compound & symmetry & functional & remark & result \\
\hline
CsRbLa2O4 & P-6m2 & r2SCAN meta-GGA & - & directional harmonic mean hole mass ⟨1/mh*⟩⁻¹ 1.642 m_e \\
Ca4B2O6BrCl & P3m1, no. 156 & r2SCAN meta-GGA & - & directional harmonic mean hole mass ⟨1/mh*⟩⁻¹ 1.361 m_e \\
RbAlSi & P63/mmc & r2SCAN meta-GGA & - & directional harmonic mean hole mass ⟨1/mh*⟩⁻¹ 0.249 m_e \\
ZrTe2S6 & C2/m, no. 12 & TM & doubtful & directional harmonic mean hole mass ⟨1/mh*⟩⁻¹ 0.363 m_e \\
LaLu2F3At6 & Cm, no. 8 & r2SCAN+D3(BJ) & - & directional harmonic mean hole mass ⟨1/mh*⟩⁻¹ 0.469 m_e \\
CaBi2O6 & P-31m, no. 162 & GGA-PBEsol & doubtful & directional harmonic mean hole mass ⟨1/mh*⟩⁻¹ 3.534 m_e \\
Mg2CdZn3S6 & P3m1, no. 156 & GGA-PBEsol & - & directional harmonic mean hole mass ⟨1/mh*⟩⁻¹ 0.605 m_e; Voigt–Reuss–Hill shear modulus 22.81 GPa; Young's modulus (Voigt–Reuss–Hill average) 61.44 GPa; elastic tensor component C11 98.51 GPa; elastic tensor component C12 51.68 GPa \\
MnPtO4 & P-1, no. 2 & r2SCAN+rVV10 & - & directional harmonic mean hole mass ⟨1/mh*⟩⁻¹ 1.247 m_e; maximum zone-centre vibrational frequency of the computational cell 620.8 cm-1; maximum spin magnetic moment on a single atom 2.711 μB \\
K2Na2SeTe & P4mm & MGGAC & doubtful & directional harmonic mean hole mass ⟨1/mh*⟩⁻¹ 1.038 m_e \\
Mg2NaAlTe4 & I-42m, no. 121 & TASK & doubtful & directional harmonic mean hole mass ⟨1/mh*⟩⁻¹ 0.623 m_e \\
GaAl2BSb4 & Amm2, no. 38 & AK13 & doubtful: the gap is so narrow that the bands may be inverted & directional harmonic mean hole mass ⟨1/mh*⟩⁻¹ 0.137 m_e \\
Ga4NAs2Sb & I-4 & TASK & - & directional harmonic mean hole mass ⟨1/mh*⟩⁻¹ 0.148 m_e \\